Within r²SCAN molecular dynamics, one impact of a neutral 35 eV Ar atom on GaN(0001) at an Cl coverage of 3/4 relative to the outermost Ga atoms (incidence angle 0° from the normal, aiming point displaced 0.1 Å from the centre of the widest gap between the outermost atoms, closest approach of the incident line 0.89 Å to Ga 0.1 Å down and 0.96 Å to N 0.7 Å down from the top, substrate temperature 0 K, at the moment of largest force on the projectile) (remark: one trajectory, not a mean) is found to have a total force on the impinging particle of 45.4 eV/Å, a separation between the projectile and its nearest Ga neighbour of 1.54 Å, an instantaneous penetration depth of the projectile from the topmost host atom (negative above it) of -0.91 Å and a kinetic energy E_kin of the bombarding particle of 14.05 eV.
One impact of a neutral 25 eV Ar atom on α-quartz SiO₂(0001) with 9.7 geminal silanols per nm² after 9.7 OH per nm² were exchanged for F (normal incidence at 0 K, aimed 0.1 Å off the highest Si, the path missing an F 1.3 Å above the top by 0.91 Å and a top-level Si by 0.10 Å, when the force on the projectile is largest) was studied in r²SCAN molecular dynamics (remark: one trajectory, not a mean), where its total force on the impinging particle equals 22.3 eV/Å, its separation between the projectile and its nearest F neighbour equals 1.67 Å and its instantaneous penetration depth of the projectile from the topmost host atom (negative above it) equals -2.42 Å.